LiCa2LuO4 (Fmm2) / DFT-r2SCAN / enthalpy of formation -3.2 eV atom⁻¹